Computed values

crystal  symmetry  case  functional  result  experiment
S3O8  P1, #1  gap: HSE06, wavelength: 589, thickness: 500  r²SCAN+rVV10 with independent particles and HSE06's gap  IPA optical dielectric constant 2.70  -
CrCl2  P42/mnm  gap: HSE06, wavelength: 589, thickness: 500  r²SCAN+rVV10 with independent particles and HSE06's gap  IPA optical dielectric constant 3.62  -
Rb2W2O7  P21/c  -  r²SCAN with independent particles and HSE06's gap  IPA optical dielectric constant 3.95; Abbe number 25.8; variation of the optical absorption onset with polarisation 0.45 eV; absorption coefficient at 589 nm 0.00 per μm  -
β-Na3SbS4  -  -  r²SCAN with independent particles and HSE06's gap  IPA optical dielectric constant 4.63; Abbe number 13.9; variation of the optical absorption onset with polarisation 0.00 eV; theoretical maximum solar cell efficiency for a film 500 nm thick 1.1 %; absorption coefficient at 589 nm 0.00 per μm  -
RbSbB2O6  Pmn21  -  r²SCAN with independent particles and HSE06's gap  IPA optical dielectric constant 2.69; Abbe number 57.2; variation of the optical absorption onset with polarisation 0.45 eV; absorption coefficient at 589 nm 0.00 per μm  -
SnF3  Fm-3m, #225  -  r²SCAN+rVV10 with independent particles and HSE06's gap  IPA optical dielectric constant 2.42; Abbe number 18.7; variation of the optical absorption onset with polarisation 0.00 eV; absorption coefficient at 589 nm 0.00 per μm  -
Na3TlF6  R3, #146  gap: HSE06, wavelength: 589, thickness: 500  r²SCAN with independent particles and HSE06's gap  IPA optical dielectric constant 2.10  -
Zn2B2O5  Cm, #8  gap: HSE06, wavelength: 589, thickness: 500  r²SCAN+rVV10 with independent particles and HSE06's gap  IPA optical dielectric constant 2.79  -
K2S5  P212121, #19  -  an independent-particle absorption spectrum (r²SCAN+rVV10, shifted to HSE06's gap)  IPA optical dielectric constant 4.57; long-wavelength birefringence in the independent-particle approximation 0.096; index of refraction n(λ → ∞) at the independent-particle level 2.14; variation of the optical absorption onset with polarisation 0.06 eV; calculated optical absorption edge minus bandgap 0.13 eV  -
NbOCl2  C2, #5  -  r²SCAN+rVV10 with independent particles and HSE06's gap  IPA optical dielectric constant 5.17; theoretical maximum solar cell efficiency for a film 500 nm thick 13.3 %; absorption coefficient at 589 nm 1.34 per μm  -
Sc2(CN2)3  C2/m, #12  gap: HSE06, wavelength: 589, thickness: 500  r²SCAN with independent particles and HSE06's gap  IPA optical dielectric constant 4.21  -
NaInTe2  I4/mcm  -  r²SCAN+rVV10 with independent particles and r²SCAN+rVV10's gap  IPA optical dielectric constant 8.96; variation of the optical absorption onset with polarisation 0.19 eV  -
CaNH  R3m, #160  gap: HSE06, wavelength: 589, thickness: 500  r²SCAN with independent particles and HSE06's gap  IPA optical dielectric constant 4.09  -
RaHgTeS  P63mc, #186  -  r²SCAN with independent particles and vdW-DF-cx's gap  IPA optical dielectric constant 9.86; variation of the optical absorption onset with polarisation 0.35 eV  -
InHfCl4F  C2/m, #12  -  r²SCAN+rVV10 with independent particles and G0W0's gap  IPA optical dielectric constant 3.49  -
PtSnS  R3  -  r²SCAN with independent particles and vdW-DF3-opt2's gap  IPA optical dielectric constant 18.83; variation of the optical absorption onset with polarisation 0.00 eV  -
Sr2MgH6  P-3m1, #164  -  r²SCAN with independent particles and r²SCAN's gap  IPA optical dielectric constant 4.23; Abbe number 15.4; variation of the optical absorption onset with polarisation 0.24 eV  -
Cs2Ag3Br7  Pm, #6  -  r²SCAN+rVV10 with independent particles and HSE06's gap  IPA optical dielectric constant 4.22; variation of the optical absorption onset with polarisation 0.04 eV; theoretical maximum solar cell efficiency for a film 500 nm thick 20.2 %; absorption coefficient at 589 nm 2.95 per μm  -
rock-salt LiCl  Fm-3m  gap: G0W0, wavelength: 157, thickness: 500  r²SCAN with independent particles and G0W0's gap  IPA optical dielectric constant 2.68  electronic permittivity = 2.78
Li4MoO5  Cc, #9  gap: HSE06, wavelength: 1550, thickness: 500  r²SCAN+rVV10 with independent particles and HSE06's gap  IPA optical dielectric constant 4.65  -
GaGeSiP  R3m, #160  -  an independent-particle absorption spectrum (r²SCAN, shifted to HSE06's gap)  IPA optical dielectric constant 10.68; long-wavelength birefringence in the independent-particle approximation 0.068; index of refraction n(λ → ∞) at the independent-particle level 3.27; variation of the optical absorption onset with polarisation 0.18 eV; calculated optical absorption edge minus bandgap 1.12 eV  -
Rb2OTe  P31m, #157  -  r²SCAN with independent particles and HSE06's gap  IPA optical dielectric constant 3.81; Abbe number 9.9; variation of the optical absorption onset with polarisation 0.01 eV; absorption coefficient at 589 nm 0.00 per μm  -
NaMgSb  P4/nmm, #129  -  r²SCAN+rVV10 with independent particles and HSE06's gap  IPA optical dielectric constant 8.30; variation of the optical absorption onset with polarisation 0.34 eV; theoretical maximum solar cell efficiency for a film 500 nm thick 17.5 %; absorption coefficient at 589 nm 1.25 per μm  -
BaPd2S4  P21/m  -  r²SCAN+rVV10 with independent particles and HSE06's gap  IPA optical dielectric constant 8.69; variation of the optical absorption onset with polarisation 0.15 eV; theoretical maximum solar cell efficiency for a film 500 nm thick 18.8 %; absorption coefficient at 589 nm 2.03 per μm  -
Rb2TeI6  Fm-3m, #225  -  r²SCAN+rVV10 with independent particles and r²SCAN+rVV10's gap  IPA optical dielectric constant 6.91; variation of the optical absorption onset with polarisation 0.00 eV  -
CsBrCl4  I4/mcm, #140  -  r²SCAN+rVV10 with independent particles and HSE06's gap  IPA optical dielectric constant 3.85; Abbe number 10.9; variation of the optical absorption onset with polarisation 0.00 eV; absorption coefficient at 589 nm 0.00 per μm  -
Rb2AgP  Cmcm, #63  -  r²SCAN+rVV10 with independent particles and r²SCAN+rVV10's gap  IPA optical dielectric constant 6.70; variation of the optical absorption onset with polarisation 0.41 eV  -
BaGaSnH  P-3m1  -  r²SCAN with independent particles and G0W0's gap  IPA optical dielectric constant 16.15  -
CsF5  Imm2, #44  -  r²SCAN with independent particles and HSE06's gap  IPA optical dielectric constant 3.02; Abbe number 13.1; variation of the optical absorption onset with polarisation 0.03 eV; absorption coefficient at 589 nm 0.00 per μm  -
RaGe2Br6  Cmmm, #65  -  r²SCAN+rVV10 with independent particles and r²SCAN+rVV10's gap  IPA optical dielectric constant 7.62; variation of the optical absorption onset with polarisation 0.19 eV  -
CsTl(NO3)2  Pmm2  gap: HSE06, wavelength: 589, thickness: 500  r²SCAN with independent particles and HSE06's gap  IPA optical dielectric constant 2.92  -
TcSO6F  P21/c  -  r²SCAN+rVV10 with independent particles and HSE06's gap  IPA optical dielectric constant 3.73; Abbe number 20.0; variation of the optical absorption onset with polarisation 0.07 eV; absorption coefficient at 589 nm 0.00 per μm  -